Computed values

## zinc silicon nitride in P3m1, no. 156
WC results
formation energy: -0.59 eV/atom

## KScF4 in I-4m2
r2SCAN results
mean electron effective mass: 2.83 m_e

## hawleyite (cadmium monosulfide), at 4 GPa
GW (G₀W₀@PBE) results
theoretical band gap: 2.08 eV
lab value: CdS (zincblende, F-43m) at ambient pressure: band gap = 2.53 eV (300 K, direct)

## TaBiPb2O6 in Fm-3m, no. 225
SevenNet-l3i5 (machine-learned potential) results
remark: without LO-TO splitting
highest zone-center phonon frequency: 785 cm-1

## AlGaNiRu in P4mm, no. 99, -2% biaxial strain in the (001) plane
PBEsol results
volume: 12.3 Å³/atom

## TaSi2C3 in P3m1, no. 156, +1% biaxial strain in the (0001) plane, other dimensions held
PBEsol results
mean distance to the nearest neighbour: 1.943 Å
shortest distance from Ta to its first shell of neighbours: 2.047 Å
longest distance from Ta to its first shell of neighbours: 2.157 Å

## Ge3Si in C2/m, +3% uniaxial strain along [001], other dimensions held
LDA results
theoretical band gap: 0.00 eV

## indium trifluoride in Pm-3m, no. 221, -3.6% biaxial strain in the (001) plane
r2SCAN results
theoretical band gap: 5.23 eV
lab value: unstrained InF3 (R-3c): band gap = 8.2 eV